DFT results

DFT (PBEsol) gives orthorhombic Ca₂MgTe₃ in Immm, #71 a static dielectric constant ε_0 of 21.1. DFT (PBEsol) gives cubic Li₃Te in Pm3̄m, #221 (on the lattice of Ag3Te) a mean distance to the closest neighbouring atom of 3.003 Å and an avg. NN distance at the Li site (12 neighbors) of 3.003 Å. r2SCAN+rVV10 predicts that orthorhombic WNbCN in Pmma, #51 (remark: doubtful: it includes the strain energy of another functional's geometry) has a formation energy per atom of -0.57 eV/atom. DFT (PBEsol) gives Mn4Al4Si3Ge in I4mm a net spin moment of 0.53 μ_B/atom. r2SCAN+D3(BJ)-ATM predicts that Fr2AgBiCl6 in Fm-3m has an atomic volume of 31.5 Å³ per atom. Stillinger-Weber (force field) predicts that CdZn7Se2Te6 in Pmm2 (-0.8% biaxial strain in the (010) plane) has an energy relative to the unstrained structure of 1.071 meV per atom and an average of the two in-plane principal stresses (tension taken as positive) of -0.785 GPa. DFT (PBEsol) predicts that Al6N2P2SbAs in P1 (remark: without LO-TO splitting) has a highest optical phonon frequency at Γ of 662 cm^-1. DFT-LDA gives cubic LiYAuIn in F4̄3m, #216 a Voigt–Reuss–Hill shear modulus of 50.76 GPa, an E_VRH of 128.9 GPa, a C11 of 133.8 GPa, a C12 of 72.95 GPa and a C44 of 71.53 GPa. PBEsol+DMFT gives MgRhCu2 in I-4m2 (on the lattice of MgAgCu2) a largest long-lived d-shell local moment in the paramagnetic state of 0.106 μB, a largest instantaneous d-shell magnetic moment of 1.041 μB and a quasiparticle mass enhancement of 1.139. MACE-MPA-0 (machine-learned potential) gives tetragonal La₂Y₂O in P4/mmm, #123 (remark: doubtful: the cell and its end members may not have kept one structure) a mixing energy relative to La₄O and Y₄O in the Pm3̄m structure of -43.14 meV per atom. DFT (PBEsol) predicts that orthorhombic Pb₃Mg₂Se₂Te₃ in Imm2, #44 (remark: without LO-TO splitting) has a highest optical phonon frequency at Γ of 225 cm^-1. r2SCAN meta-GGA gives Li2HfBr2I4 in C2/m (remark: doubtful) a hole effective mass m_h* harmonically averaged over directions of 1.512 m0.